First-principles data

Compound; System; Theory; Remark; Result
CHCl⁻ + I dissociation channel of electron attachment to an isolated CHClI molecule; -; PBE0-D3(BJ)//ωB97X-D3(BJ); not checked against measurements; minimum energy thermochemically required for the reaction at 0 K 1.32 eV
amorphous InGaZnO4 generated with a cooling rate of 3 K/ps; "O atom (neighbours Ga at 1.81 Å (which has 4 O), Zn at 1.95 Å (4 O), In at 2.19 Å (6 O); H at 2.20 Å; 2.2 Å from the defect) at interstitial H (charge 0; as H on metal; nearest metals Zn at 1.7 Å, Ga at 2.1 Å, Zn at 2.8 Å, Ga at 3.2 Å and In at 3.4 Å)"; r²SCAN; "a learned potential made the glass; this form is never the stable one in HSE06"; "isotropic component of the ¹⁷O hyperfine tensor -33.8 MHz; oxygen-17 principal hyperfine parameter A of smallest magnitude -16.3 MHz; ¹⁷O hyperfine coupling A_yy (intermediate-magnitude principal value) -16.5 MHz; largest-magnitude principal value of the ¹⁷O hyperfine tensor -68.5 MHz"